Calculated properties

With HSE06 + transition-state theory with r2SCAN prefactors, we obtain for interstitial H in amorphous In-Hf-Zn-O with an In:Hf:Zn atomic ratio of 3:1:2 (145-atom supercell, sample 3) (remark: a learned potential made the glass; the activation energy is too high, to judge by measurements on In-Ga-Zn oxides) a log10 of the defect's diffusivity in cm²/s (at 100 °C, Fermi level at the conduction band minimum, with trapping at charge -1) of -18.5, a log10 of the defect's diffusivity in cm²/s (at 200 °C, Fermi level at the conduction band minimum, with trapping at charge -1) of -14.9, a log10 of the defect's diffusivity in cm²/s (at 300 °C, Fermi level at the conduction band minimum, with trapping at charge -1) of -12.6 and a log10 of the defect's diffusivity in cm²/s (at 400 °C, Fermi level at the conduction band minimum, with trapping at charge -1) of -11.0.
Calculations on interstitial H in non-crystalline SnO₂ (156-atom supercell, sample 6) with r2SCAN + transition-state theory (remark: a learned potential made the glass; the activation energy is too high, to judge by measurements on In-Ga-Zn oxides) yield a log10 of the defect's diffusivity in cm²/s (charge +1, at 100 °C) of -19.5, a log10 of the defect's diffusivity in cm²/s (charge +1, at 200 °C) of -15.6, a log10 of the defect's diffusivity in cm²/s (charge +1, at 300 °C) of -13.2 and a log10 of the defect's diffusivity in cm²/s (charge +1, at 400 °C) of -11.5.
With HSE06 + transition-state theory with r2SCAN prefactors, we obtain for H interstitial in low-density amorphous InGaZnO₄ (5.53 g/cm³) (168-atom supercell, sample 8) (remark: a learned potential made the glass; the activation energy is too high, to judge by measurements) a log10 of the defect's diffusivity in cm²/s (charge +1, at 100 °C) of -18.8, a log10 of the defect's diffusivity in cm²/s (charge +1, at 200 °C) of -15.0, a log10 of the defect's diffusivity in cm²/s (charge +1, at 300 °C) of -12.6 and a log10 of the defect's diffusivity in cm²/s (charge +1, at 400 °C) of -10.9.
Calculations on interstitial H in amorphous In-Ga-Mg-O with an In:Ga:Mg atomic ratio of 1:1:1 (154-atom supercell, sample 5) with HSE06 + transition-state theory with r2SCAN prefactors (remark: a learned potential made the glass; the activation energy is too high, to judge by measurements on In-Ga-Zn oxides) yield a log10 of the defect's diffusivity in cm²/s (at 100 °C, Fermi level at the conduction band minimum, with trapping at charge -1) of -26.1, a log10 of the defect's diffusivity in cm²/s (at 200 °C, Fermi level at the conduction band minimum, with trapping at charge -1) of -20.5, a log10 of the defect's diffusivity in cm²/s (at 300 °C, Fermi level at the conduction band minimum, with trapping at charge -1) of -16.9 and a log10 of the defect's diffusivity in cm²/s (at 400 °C, Fermi level at the conduction band minimum, with trapping at charge -1) of -14.3.
With HSE06 (relaxed in HSE06) + transition-state theory with r2SCAN prefactors, we obtain for interstitial H in amorphous Ga-Zn oxide (Ga:Zn = 1:5) (150-atom sample no. 2) (remark: a learned potential made the glass; the activation energy is too high, to judge by measurements) a log10 of the defect's diffusivity in cm²/s (at 100 °C, Fermi level at the conduction band minimum, with trapping at charge -1) of -22.2, a log10 of the defect's diffusivity in cm²/s (at 200 °C, Fermi level at the conduction band minimum, with trapping at charge -1) of -17.7, a log10 of the defect's diffusivity in cm²/s (at 300 °C, Fermi level at the conduction band minimum, with trapping at charge -1) of -14.7 and a log10 of the defect's diffusivity in cm²/s (at 400 °C, Fermi level at the conduction band minimum, with trapping at charge -1) of -12.6.
With DD-PBE0 + transition-state theory with r2SCAN prefactors, we obtain for vacant O site in amorphous In–Ga–Zn oxide (In:Ga:Zn = 5:1:3) (168-atom supercell, sample 2) (remark: a learned potential made the glass; not checked against measurements; corrected for the glass's own relaxation) a log10 of the defect's diffusivity in cm²/s (charge +2, at 100 °C) of -19.2 and a log10 of the defect's diffusivity in cm²/s (charge +2, at 200 °C) of -15.1.
Calculations on interstitial H in amorphous In-Al-Zn-O with an In:Al:Zn atomic ratio of 3:1:2 (sample-averaged) with r2SCAN + transition-state theory (remark: a learned potential made the glass; the activation energy is too high, to judge by measurements on In-Ga-Zn oxides) yield a log10 of the defect's diffusivity in cm²/s (charge +1, at 100 °C) of -18.5, a log10 of the defect's diffusivity in cm²/s (charge +1, at 200 °C) of -15.0, a log10 of the defect's diffusivity in cm²/s (charge +1, at 300 °C) of -12.6 and a log10 of the defect's diffusivity in cm²/s (charge +1, at 400 °C) of -11.0.